We ran BEEF-vdW on BaV3O8 (space group C2/m) and found that its computed band gap is 0.00 eV.
We ran DFT (PBEsol) on orthorhombic VSnS3Se (space group Ima2) (+2% (001) biaxial strain, out-of-plane dimension fixed) and found that its computed band gap is 0.00 eV.